GaAl2Sb3 (Imm2) by revPBE+D3 => theoretical energy gap 0.9 eV